DFT results

At the r²SCAN+rVV10 level, the reaction Ga(OCH3)3* → Ga vacancy + Ga(OCH3)3(g) at a top Ga atom (originally bonded to 5 F) on GaF3(01-12) slab at its fivefold-coordinated site (cell area 2.01 nm²) (remark: not checked against measurements; a state may be metastable) shows a ΔE_des of the etch product of 4.99 eV.
According to RPBE//r²SCAN+rVV10, the reaction Zn(PMe3)* + 2 F* → Zn vacancy + ZnF2(PMe3)(g) at a top Zn atom (originally bonded to 5 F) on (110) facet of ZnF2 (cell area 1.65 nm²) (remark: not checked against measurements) has a ΔE_des of the etch product of 1.90 eV.
According to rev-vdW-DF2//r²SCAN+rVV10, the reaction Ga(hfac)2* + F* → Ga vacancy + GaF(hfac)2(g) at a top Ga atom (originally bonded to 3 F and 2 O) on fluorinated beta-Ga2O3(010), 11.6 F/nm² (cell area 1.37 nm²) (remark: not checked against measurements; a state may be metastable; the surface is metastable, as it has a lower form) has a ΔE_des of the etch product of 3.02 eV.
According to r²SCAN+rVV10, the reaction Hf(SCH3)2* + 2 F* → Hf vacancy + HfF2(SCH3)2(g) at a top Hf atom (originally bonded to 6 F) on (100) facet of HfF4 (cell area 1.52 nm²) (remark: not checked against measurements; a state may be metastable) has a ΔE_des of the etch product of 4.10 eV.